Calculated properties

According to PBEsol, Y₅PtSe₄ (space group I4/mmm) (remark: doubtful) has a density of states within about 0.2 eV of the Fermi energy of 0.495 states/eV per atom.
At the r²SCAN-L level, the (0001) facet of PtNi₂Ge₄ (space group R3̄m) (t_film = 16.9 Å) shows a density of states within about 0.2 eV of the Fermi energy of 0.360 states/eV per atom.
According to vdW-DF3-opt2, Ti₄TaRu₅ (space group P4/mmm) (remark: doubtful) has a density of states within about 0.2 eV of the Fermi energy of 0.465 states/eV per atom.
According to AM05, MgYGe (space group I4/mmm) has a density of states within about 0.2 eV of the Fermi energy of 0.339 states/eV per atom, a GH of 53.79 GPa, a Hill-averaged Young's modulus of 128.5 GPa, an elastic stiffness coefficient c11 of 132.3 GPa, an elastic stiffness coefficient c12 of 59.54 GPa and an elastic stiffness coefficient c13 of 21.89 GPa.
According to LDA, the (101̄0) facet of ordered Sn₀.₅Ge₀.₂₅Si₀.₂₅ (space group P3̄m1) (film thickness: 11.0 Å, termination: H) has a density of states within about 0.2 eV of the Fermi energy of 0.044 states/eV per atom.
At the PBEsol level, the (112̄0) facet of Zr₂GaC (space group R3̄m) (t_film = 6.6 Å) shows a density of states within about 0.2 eV of the Fermi energy of 0.781 states/eV per atom.
At the optB86b-vdW level, the (110) facet of Nb₃In (space group P4/mmm) (t_film = 7.2 Å) shows a density of states within about 0.2 eV of the Fermi energy of 1.094 states/eV per atom.
At the r²SCAN level, the (010) facet of Sc₆Se₅ (space group C2/m) (t_film = 11.3 Å) shows a density of states within about 0.2 eV of the Fermi energy of 0.695 states/eV per atom.
According to r²SCAN, the (101̄0) facet of MnCuGa (space group P6̄2m) (t_film = 8.1 Å) has a density of states within about 0.2 eV of the Fermi energy of 0.477 states/eV per atom, a spin polarisation of the electronic states near the Fermi level of -30.71 % and a maximum site-projected spin moment of 4.122 μB.
At the rev-vdW-DF2 level, the (100) facet of Sc₂Ru₃Al (space group Cmmm) (t_film = 8.7 Å) (remark: doubtful) shows a density of states within about 0.2 eV of the Fermi energy of 0.941 states/eV per atom.
According to optB88-vdW, a sheet of PdSnSe3 (space group P21/m) (1 layer) (remark: doubtful: the k-mesh, or the interpolation on it, may be too coarse) has a density of states within about 0.2 eV of the Fermi energy of 0.368 states/eV per atom.
At the HISS level, CoIn (space group P6/mmm) shows a density of states within about 0.2 eV of the Fermi energy of 0.217 states/eV per atom, a spin polarisation of the electronic states near the Fermi level of -3.29 % and a maximum site-projected spin moment of 1.878 μB.